DFT results

Within DD-r2SCANH with spin-orbit coupling, tetragonal bismuthyl iodide [P4/nmm, no. 129] is found to have an excess of the smallest direct bandgap over the fundamental bandgap at the DD-r2SCANH level of 0.08 eV.
Within DD-r2SCANH with spin-orbit coupling, PbAs2O6 [P63/mcm, no. 193] is found to have an excess of the smallest direct bandgap over the fundamental bandgap at the DD-r2SCANH level of 0.32 eV.
TlOCl [Pmmn] was studied in DD-r2SCANH with spin-orbit coupling, where its excess of the smallest direct bandgap over the fundamental bandgap at the DD-r2SCANH level equals 0.41 eV.
Within DD-r2SCANH, lithium titanium oxyphosphate (LiTiO(PO4)) [Pna21, no. 33] is found to have an excess of the smallest direct bandgap over the fundamental bandgap at the DD-r2SCANH level of 0.02 eV.